Computed values

Crystal; Symmetry; System; Method; Remark; Surface energy γ [J m-2]
FeCaC(100) surface; P4/nmm; 12.0 Å film; HSE12s; doubtful: it includes the strain energy of another functional's geometry; 1.37
Pb4SrSe5(010) surface; Immm; 9.2 Å film; DFT-r2SCAN; -; 0.32
SnTa2O6(010) surface; C2/m; 3.8 Å film; mBEEF; doubtful: it includes the strain energy of another functional's geometry; 0.50
Y2CaO2(100) surface; I4/mmm; 5.8 Å film; DFT-PBEsol; -; 0.80
InCuRhZr(110) surface; F-43m; 9.1 Å film; DFT-HSE06; doubtful: it includes the strain energy of another functional's geometry; 1.55
La2AlSi; Amm2; (010) surface, 4.5 Å film; DFT (LDA); doubtful: it includes the strain energy of another functional's geometry; 1.21
GaHf2N(10-10) surface; P6_3/mmc; 5.5 Å film; PET-MAD-S 1.6 (machine-learned potential); -; 2.27
CuLa3(100) surface; Pnma; 7.0 Å film; r2SCAN+SOC; doubtful: it includes the strain energy of another functional's geometry; 0.86
NiTi3(001) surface; Cmcm; 4.1 Å film; DFT-r2SCAN; -; 1.97
Zn3Mg2S4Se(100) surface; I-4m2; 5.8 Å film; PET-MAD-S 1.6 (machine-learned potential); -; 0.60
copper indium disulfide (CuInS2); Pna2_1; (010)-oriented surface, 11.6 Å film; DFT-HSE06; -; 0.43
Cs2AgRhF6; Fm-3m; (110) surface, 12.4 Å film; MS1; doubtful: it includes the strain energy of another functional's geometry; 0.35